Compound; System; Functional; Remark; Elevation gain of the departing fragment at 14.45 fs [Å]; Elevation gain of the departing fragment at 28.78 fs [Å]; Elevation gain of the departing fragment at 43.64 fs [Å]; Elevation gain of the departing fragment at 58.91 fs [Å]; Elevation gain of the departing fragment at 76.95 fs [Å]; Elevation gain of the departing fragment at 95.16 fs [Å]
initially bare amorphous HfO2, with O replaced by 2 Br at 0.8 per nm²; recoil ejection of HfBr from the surface, collective outward surface-normal recoil of 20.77 eV on HfBr with its co-shared ligands, 5 Hf-O and 1 Br-Hf substrate bonds, Hf 1.65 Å below the highest atom, 1.19 nm² cell, 0 K, one trajectory, ejecta = kicked atoms and ligands that came along, less those that separated; r²SCAN molecular dynamics; a learned potential made the glass; 0.56; 1.07; 1.57; 2.04; 2.56; 3.02